DFT results

## conversion of adsorbed MoO(OH) and adsorbed hydrogen into adsorbed MoO and adsorbed H₂O on Mo(321)
rev-vdW-DF2 results
remark: this method puts whole depositions too far uphill
surface reaction energy ΔE, each adsorbate in its own cell: 1.25 eV

## C₂H₄ adsorbed on the (010) surface of ScSi with mixed Sc/Si termination (lattice parameters c < a < b)
detailed balance with unit sticking on optB88-vdW//rev-vdW-DF2 results
remark: the same calculation in rev-vdW-DF2 missed its lab check on binding energies
log10 of the rate constant for desorption in s⁻¹ at 200 °C: 5.9
log10 of the rate constant for desorption in s⁻¹ at 300 °C: 7.7
log10 of the rate constant for desorption in s⁻¹ at 400 °C: 8.9

## Σ17 (334)[11̄0] symmetric tilt GB of CsCl-type NiAl
DFT (r2SCAN) results
remark: not checked against measurements; the cut leaves faces that lie above the crystal's plain ones
separation work: 3.58 J/m2

## bare Si(100), with buckled dimers (p(2×2)), band of the Mo-Cl stretch of Cl bonded to Mo (mixed with the motion of the slab's own bonds; one mode per cell) at the reacting site after the step MoO2Cl2 → MoO2Cl* + Cl*, 1.2 nm² cell
DFT-PBEsol results
remark: the product may have lower forms
avg. bond length (stretching bonds): 2.271 Å